| compound | case | functional | remark | intrinsic coercive field from max. dE/dP along the path, forward switching [MV/cm] | backward-switching intrinsic Ec, from the steepest gradient of the energy–polarization path [MV/cm] |
|---|---|---|---|---|---|
| HfO₂ in the polar orthorhombic Pca2_1 structure with La replacing 3.12% and Sc replacing 3.12% of the cations, charge-balanced by vacancies on 1.56% of the O sites | cell relaxed to zero stress, single Hf₃₀LaScO₆₃ SQS, all units switched together through Pbcm, oxygen penetrating the cation planes | PBEsol | the same calculation in r2SCAN+rVV10 missed its lab check; real films switch at far lower fields | 17.9 | 18.0 |
| polar orthorhombic (Pca21) Hf₀.₅Zr₀.₅O₂ with Ca on 3.12% of the cation sites and compensating vacancies on 1.56% of the O sites | (001) film, +1% biaxial strain, Zr₁₆Hf₁₅CaO₆₃ SQS cell, homogeneous polarization switching via Pbcm with O crossing the cation planes | r²SCAN+rVV10 | this method missed its lab check; real films switch at far lower fields | 16.5 | 16.4 |
| polar orthorhombic (Pca21) HfO₂ with Al on 6.25% of the cation sites and compensating vacancies on 1.56% of the O sites | (001) film, -2% biaxial strain, Hf₃₀Al₂O₆₃ SQS cell, homogeneous polarization switching via Pbcm with O crossing the cation planes | LDA | the same calculation in r2SCAN+rVV10 missed its lab check; real films switch at far lower fields | 18.6 | 15.5 |
| Hf₀.₅Zr₀.₅O₂ in the polar orthorhombic Pca2_1 structure with Y replacing 6.25% and Ga replacing 6.25% of the cations, charge-balanced by vacancies on 3.12% of the O sites | cell relaxed to zero stress, single Hf₁₄Zr₁₄Y₂Ga₂O₆₂ SQS, all units switched together through Pbcm, oxygen penetrating the cation planes | r2SCAN | the same calculation in r2SCAN+rVV10 missed its lab check; real films switch at far lower fields | 19.0 | 11.2 |
| ZrO₂ (polar orthorhombic, No. 29) doped with Y and Nb on 6.25% and 6.25% of the cation sites respectively | unstressed, a single quasi-random Zr₂₈Y₂Nb₂O₆₄ supercell, uniform P reversal in which polar and spacer layers trade places | LDA | the same calculation in r2SCAN+rVV10 missed its lab check; real films switch at far lower fields | 8.8 | 10.0 |
| polar orthorhombic HfO₂ (space group Pca2_1) with 3.12% of the cations replaced by Gd and 1.56% of the anions replaced by F | zero stress, single Hf₃₁GdO₆₃F SQS, homogeneous polarization switching via the tetragonal phase | r²SCAN+rVV10 | this method missed its lab check; real films switch at far lower fields | 18.6 | 18.6 |
| wurtzite ZnO doped with Mg (50% of all cation sites), with the dopants filling adjacent c-planes in sequence | stress-free conditions, Zn₂₄Mg₂₄O₄₈ computational cell, concerted polarization reversal of the whole cell via the layered hexagonal geometry | PBEsol | the same calculation in r2SCAN+rVV10 missed its lab check; real films switch at far lower fields | 10.0 | 10.0 |
| Pca2₁ Hf₀.₂₅Zr₀.₇₅O₂ with 6.25% Ce on the cation sites | cell relaxed to zero stress, single Zr₂₃Hf₇Ce₂O₆₄ SQS, all units switched together through Pbcm, oxygen penetrating the cation planes | PBEsol | the same calculation in r2SCAN+rVV10 missed its lab check; real films switch at far lower fields | 14.8 | 14.7 |
| wurtzite Al0.67Sc0.33N with Ga on 8.33% of the cation sites | (0001) film at -1% biaxial strain, one quasi-random Al28Sc16Ga4N48 cell, uniform polarization reversal through the layered hexagonal structure | r²SCAN+rVV10 | this method missed its lab check; real films switch at far lower fields | 26.9 | 27.0 |
| wurtzite AlN containing 8.33 at.% boron relative to total cations | ε = -3% (biaxial), (0001) film, Al₄₄B₄N₄₈ SQS supercell, collective wurtzite-to-wurtzite inversion via the layered-hexagonal geometry | r²SCAN+rVV10 | this method missed its lab check; real films switch at far lower fields | 52.6 | 53.0 |
| Hf₀.₅Zr₀.₅O₂ (polar orthorhombic, No. 29) doped with Ga and Ta on 3.12% and 3.12% of the cation sites respectively | unstressed, a single quasi-random Hf₁₅Zr₁₅GaTaO₆₄ supercell, uniform P reversal in which polar and spacer layers trade places | LDA | the same calculation in r2SCAN+rVV10 missed its lab check; another path to the same state is lower; real films switch at far lower fields | 18.5 | 18.7 |
| wurtzite AlN in which Be replaces 8.33% of the cations and O replaces 8.33% of the anions | no applied stress, one quasirandom Al₄₄Be₄N₄₄O₄ supercell, single-domain homogeneous reversal by way of the h-BN-type structure | r²SCAN+rVV10 | this method missed its lab check; real films switch at far lower fields | 30.6 | 30.2 |